V_O near the SiO2/Si(001) interface, model 3 (5.7 Å into the amorphous SiO2 from interface 1, total charge 0, reaction: Si-Si + NH3 → Si-NH2 + H-Si) was studied in r2SCAN+rVV10 (remark: one path at one site in one model; an end point may not be fully relaxed; may include a change elsewhere in the stack; not checked against measurements), where its final-state energy relative to the isolated neutral site and gas-phase NH3 equals -1.69 eV.